1. amorphous SiO2 with 4.1 OH per nm², etch step (*O)2Si(OH)2 + HF(g) → (*O)SiF(OH)2 + *OH (HF breaking the Si-O back bond, with a neighbouring group of the surface as the proton's relay), at a site where one Si atom starts bonded to O at 1.60, O at 1.63, O at 1.64, O at 1.64 Å, 1.45 nm² cell: ωB97M-V//r²SCAN+rVV10 with a CCSD(T) cluster correction (remark: not checked against measurements; one patch of a glass that a learned potential made; one site of one small amorphous model; the surface is metastable, as it has a lower form) adsorption energy before reaction (negative if bound) -0.67 eV